Simulation summary

PET-OMAD-S (machine-learned potential) gives tetragonal PtIr₂Ti₃ (space group P4/mmm) (biaxial ε∥ = -2.4%, (001) plane) an energy relative to the unstrained cell of 17.10 meV/atom and a mean in-plane stress, positive in tension of -7.584 GPa.

r2SCAN meta-GGA predicts that rhombohedral PdCoGe₄ (space group R3̄m) (biaxial ε∥ = -2%, (0001) plane) (remark: doubtful) has an energy relative to the unstrained cell of 0.706 meV/atom.

optB88-vdW predicts that LiCuHfBr6 (space group R3) (+1.5% shear strain between [1-100] and [0001]) has an energy relative to the unstrained cell of 0.111 meV/atom and a shear stress of 0.084 GPa.

CHGNet 0.3.0+D3(BJ) (machine-learned potential) gives monoclinic LiSO₃F (lithium fluorosulfonate) (space group C2/m) (biaxial ε∥ = +1.5%, (001) plane) an energy relative to the unstrained cell of 0.798 meV/atom and a mean in-plane stress, positive in tension of 0.713 GPa.

SevenNet-0+D3(BJ) (machine-learned potential) predicts that hexagonal ordered GaSe₀.₇₅S₀.₂₅ (space group P6₃mc) (biaxial ε∥ = -1.2%, (0001) plane) has an energy relative to the unstrained cell of 2.148 meV/atom and a mean in-plane stress, positive in tension of -1.233 GPa.

r2SCAN meta-GGA predicts that monoclinic PbNb₂O₆ (lead metaniobate) (space group C2/m) (biaxial ε∥ = -1.5%, (001) plane) has an energy relative to the unstrained cell of 4.049 meV/atom and a mean in-plane stress, positive in tension of -2.905 GPa.

DFT-LDA predicts that trigonal Cd₂MgS₃ (space group P3m1) (biaxial ε∥ = -2%, (0001) plane) has an energy relative to the unstrained cell of 5.865 meV/atom and a mean in-plane stress, positive in tension of -2.038 GPa.

rigid-ion Morse (force field) gives rhombohedral Sn₂ScLiO₆ (space group R3) (+2.4% [0001] uniaxial strain, lateral dimensions fixed) an energy relative to the unstrained cell of 5.273 meV/atom and a uniaxial stress, positive in tension of 6.029 GPa.

DFT-LDA predicts that cubic TaRbF₃ (space group Pm3̄m) (biaxial ε∥ = -2.25%, (001) plane) (remark: doubtful) has an energy relative to the unstrained cell of 8.018 meV/atom.

MACE-MPA-0 (machine-learned potential) predicts that tetragonal Ti₂Ba₃S₆ (space group I4/mmm) (under biaxial strain of +1% in the (001) plane, other dimensions fixed) has an energy relative to the unstrained cell of 1.868 meV/atom and a mean in-plane stress, positive in tension of 1.114 GPa.

r2SCAN+rVV10 predicts that orthorhombic ordered Sn₀.₂₅Si₀.₇₅ (space group Imm2) (-1.6% [001] uniaxial strain) has an energy relative to the unstrained cell of 2.553 meV/atom and a uniaxial stress, positive in tension of -2.192 GPa.

CHGNet 0.3.0 (machine-learned potential) predicts that trigonal GeS₂ (germanium disulfide) (space group P3₁21) (biaxial ε∥ = +0.75%, (0001) plane) has an energy relative to the unstrained cell of 0.252 meV/atom and a mean in-plane stress, positive in tension of 0.235 GPa.

BLYP predicts that rhombohedral HfSeH₂ (space group R3m) (biaxial ε∥ = -0.75%, (0001) plane) has an energy relative to the unstrained cell of 1.298 meV/atom and a mean in-plane stress, positive in tension of -2.039 GPa.

GFN1-xTB (tight binding) gives rhombohedral ordered InAs₀.₇₅Sb₀.₂₅ (space group R3m) (biaxial ε∥ = -0.5%, (0001) plane) an energy relative to the unstrained cell of 0.339 meV/atom and a mean in-plane stress, positive in tension of -0.358 GPa.

DFT (PBEsol) gives trigonal ordered Sc₀.₂₅Al₀.₇₅N (space group P3m1) (biaxial ε∥ = +0.5%, (0001) plane) an energy relative to the unstrained cell of 0.556 meV/atom and a mean in-plane stress, positive in tension of 1.663 GPa.

GFN1-xTB (tight binding) predicts that zinc-blende boron phosphide (under +3% shear between [001] and [110]) has an energy relative to the unstrained cell of 5.332 meV/atom and a shear stress of 4.763 GPa.